r²SCAN predicts that hexagonal Fe3RuY2 (P63/mmc, hexagonal) (remark: doubtful) has a lowest q = 0 optical phonon frequency ν_opt (minus sign if imaginary) of 82.32 cm^-1. PET-OMat-S (machine-learned potential) predicts that orthorhombic Ga2Zn2Hf (Cmcm, orthorhombic) has a lowest q = 0 optical phonon frequency ν_opt (minus sign if imaginary) of 64.37 cm^-1. rVV10 gives trigonal Sn3S5Se (P31m, trigonal) a lowest q = 0 optical phonon frequency ν_opt (minus sign if imaginary) of 60.86 cm^-1. r²SCAN gives RuRh2Co (P4/mmm) (remark: doubtful) a lowest q = 0 optical phonon frequency ν_opt (minus sign if imaginary) of 137.7 cm^-1. SevenNet-l3i5 (machine-learned potential) gives Ba6NiCu (P-31c) a lowest q = 0 optical phonon frequency ν_opt (minus sign if imaginary) of 24.22 cm^-1. GGA-PBEsol predicts that tetragonal SnCuAg2Se4 (I-42m, tetragonal) has a lowest q = 0 optical phonon frequency ν_opt (minus sign if imaginary) of 47.95 cm^-1. LDA gives tetragonal AlCa2Sr (P4/mmm, tetragonal) a lowest q = 0 optical phonon frequency ν_opt (minus sign if imaginary) of 71.26 cm^-1. GGA-PBEsol gives tetragonal BiTi2Hf2Sb (I4mm, tetragonal) a lowest q = 0 optical phonon frequency ν_opt (minus sign if imaginary) of 58.57 cm^-1. MACE-MPA-0 (machine-learned potential) gives orthorhombic AgScBaS2Se (Cmcm, orthorhombic) a lowest q = 0 optical phonon frequency ν_opt (minus sign if imaginary) of 27.51 cm^-1. PET-OMat-S (machine-learned potential) gives tetragonal Bi2PdLa (P4/nmm, tetragonal) a lowest q = 0 optical phonon frequency ν_opt (minus sign if imaginary) of -26.13 cm^-1. EAM (force field) gives monoclinic Ni8PtCo4 (C2/m, monoclinic) a lowest q = 0 optical phonon frequency ν_opt (minus sign if imaginary) of 70.20 cm^-1. GGA-PBEsol predicts that Ti6C2N (P42/mnm) has a lowest q = 0 optical phonon frequency ν_opt (minus sign if imaginary) of 99.40 cm^-1. MACE-MPA-0 (machine-learned potential) predicts that Ag8As (I4/mmm) has a lowest q = 0 optical phonon frequency ν_opt (minus sign if imaginary) of 69.61 cm^-1. rVV10 predicts that PtSe2Br2 (C2/m) has a lowest q = 0 optical phonon frequency ν_opt (minus sign if imaginary) of 57.79 cm^-1. Stillinger-Weber (force field) gives trigonal ordered Hg0.5Zn0.5Se0.25Te0.75 (P3m1, trigonal) a lowest q = 0 optical phonon frequency ν_opt (minus sign if imaginary) of 31.49 cm^-1. GGA-PBEsol predicts that Ca2SnTe3 (Immm) has a lowest q = 0 optical phonon frequency ν_opt (minus sign if imaginary) of 51.38 cm^-1. GGA-PBEsol predicts that Fe2CoNi4 (R3m) has a lowest q = 0 optical phonon frequency ν_opt (minus sign if imaginary) of 53.55 cm^-1. r²SCAN gives trigonal VZnInF6 (P312, trigonal) a lowest q = 0 optical phonon frequency ν_opt (minus sign if imaginary) of -674.0 cm^-1. SevenNet-l3i5+D3(BJ) (machine-learned potential) gives monoclinic BiScCa2O6 (P21/c, monoclinic) a lowest q = 0 optical phonon frequency ν_opt (minus sign if imaginary) of 79.54 cm^-1. EAM (force field) gives rhombohedral Ni3Fe4 (R3m, rhombohedral) a lowest q = 0 optical phonon frequency ν_opt (minus sign if imaginary) of 59.27 cm^-1. SevenNet-0 (machine-learned potential) gives Zr3NbBi (C2/m) (remark: doubtful: it relaxed to a cell whose proportions differ from the given one's by over 8%) a lowest q = 0 optical phonon frequency ν_opt (minus sign if imaginary) of 38.38 cm^-1. GGA-PBEsol gives orthorhombic Ga5N2P2As (Imm2, orthorhombic) a lowest q = 0 optical phonon frequency ν_opt (minus sign if imaginary) of 66.32 cm^-1. PET-OMat-S (machine-learned potential) gives orthorhombic CoV11 (Immm, orthorhombic) a lowest q = 0 optical phonon frequency ν_opt (minus sign if imaginary) of 138.3 cm^-1. MACE-MPA-0 (machine-learned potential) gives tetragonal CuPt4Co3 (P4/mmm, tetragonal) a lowest q = 0 optical phonon frequency ν_opt (minus sign if imaginary) of 52.61 cm^-1. GGA-PBEsol predicts that tetragonal PdRhSc2 (P4/mmm, tetragonal) has a lowest q = 0 optical phonon frequency ν_opt (minus sign if imaginary) of 100.5 cm^-1. GGA-PBEsol gives monoclinic Ag5AuY6 (P2/m, monoclinic) (remark: doubtful: it relaxed to a cell whose proportions differ from the given one's by over 8%) a lowest q = 0 optical phonon frequency ν_opt (minus sign if imaginary) of 35.51 cm^-1. GGA-PBEsol gives orthorhombic Al5Cu2NiIr2 (Amm2, orthorhombic) a lowest q = 0 optical phonon frequency ν_opt (minus sign if imaginary) of 26.60 cm^-1. GGA-PBEsol predicts that tetragonal MgGeN2 (magnesium germanium nitride) (I-42d, tetragonal) has a lowest q = 0 optical phonon frequency ν_opt (minus sign if imaginary) of 248.8 cm^-1. GGA-PBEsol predicts that PtCu4 (I4/m) has a lowest q = 0 optical phonon frequency ν_opt (minus sign if imaginary) of 135.8 cm^-1. GGA-PBEsol gives tetragonal RhZrMg2 (I4/mmm, tetragonal) a lowest q = 0 optical phonon frequency ν_opt (minus sign if imaginary) of 121.1 cm^-1. GGA-PBEsol gives monoclinic Mo8Nb2Hf (C2/m, monoclinic) a lowest q = 0 optical phonon frequency ν_opt (minus sign if imaginary) of 103.3 cm^-1. PET-OMat-S (machine-learned potential) gives Mn2Co4Ga2C (I4/mmm) a lowest q = 0 optical phonon frequency ν_opt (minus sign if imaginary) of 86.17 cm^-1.